Computed values

Fe7O8 in P-1 / r2SCAN+U / bulk elastic modulus: 156 GPa
V2PdAu2 in #12 / DFT (r2SCAN) / bulk elastic modulus: 152 GPa
TiB4 in #71 / DFT (r2SCAN) / bulk elastic modulus: 228 GPa
NiVO(AsO4) in #62 / r2SCAN+U / bulk elastic modulus: 152 GPa